Formula, Symmetry, System, Theory, Remark, Result
tetragonal ZrAuGe2, P4/mmm, "Pd atom occupying an Au lattice site, 1 out of 8", SG4, -, density of states within about 0.4 eV of the Fermi energy 0.454 states/eV per atom
Ba3Cu2O5, -, "(010) film, about 8 Å thick (on the ordered crystal's own axes), with Ca for the outermost Ba", HSEsol, -, electron affinity χ 3.1 eV
trigonal Mg2MnI6, P-31m, "two-dimensional (2D) nanosheet, 2-layer-thick film", r²SCAN+rVV10, -, ionization potential 6.2 eV
tetragonal ordered ScPtPdZn0.5Cd0.5, P-4m2, -, MACE-MPA-0 (machine-learned potential), -, cell volume per atom 17 Å³/atom
Rb3OI, P63/mmc, "(11-20) surface, 15.4 Å film", PBEsol, -, ionization potential 1.9 eV
tetragonal LaRh2GaGe, I4mm, "Al atom occupying a Ga lattice site, 1 out of 5", r2SCAN, -, substitutional energy -0.1 eV
orthorhombic ordered Ta1.5Nb0.5V3Si3, Amm2, -, r2SCAN, -, density of states within about 0.4 eV of the Fermi energy 0.611 states/eV per atom
orthorhombic Nb4NiPt3, Fmm2, -, PBEsol, -, density of states within about 0.4 eV of the Fermi energy 0.873 states/eV per atom; mixing energy relative to NbPt and NbNi in the Pmma structure 13.73 meV per atom
MoIrCo2, P4/mmm, "neutral Ir-on-Mo antisite, 32-atom cell, from the pure elements", r²SCAN+rVV10, doubtful: it includes the strain energy of another functional's geometry, ΔE_f 0.6 eV
rhombohedral HfPd4Al3, R-3m, "Zr atom occupying a Hf lattice site, 1 out of 4", PBEsol, -, density of states within about 0.4 eV of the Fermi energy 0.472 states/eV per atom
SrCaAu3Ag, C2, -, vdW-DF, -, density of states within about 0.4 eV of the Fermi energy 0.345 states/eV per atom
monoclinic Ba2Ta2O7, C2/m, "neutral O vacancy (site 3 of 3), cell size N_atoms = 33", DD-RSH-CAM, doubtful, computed max. energy gap near E_F 4.006 eV
Ta2AuAl, P4mm, "(110) surface, 10.1 Å film", r2SCAN, -, average distance from each atom to its closest neighbor 2.734 angstrom; separation of the film's two opposite outermost atomic planes 8.260 angstrom; shortest interatomic distance 2.675 angstrom
trigonal Zr5Te6, P-3m1, "Y atom occupying a Zr lattice site (site 1 of 4), 1 out of 15", PET-OMat-S (machine-learned potential), -, substitutional energy -0.5 eV
rhombohedral cesium hexafluorobromate(11-20) slab, R-3m, d_slab = 8.6 Å, PBEsol, -, computed band gap 3.4 eV
rhombohedral HfV2MoO6, R3, "Ta atom occupying a vanadium lattice site (site 1 of 2), 1 out of 8", r2SCAN, doubtful, total spin moment per cell 8 μ_B; maximum spin magnetic moment on a single atom 2.356 μ_B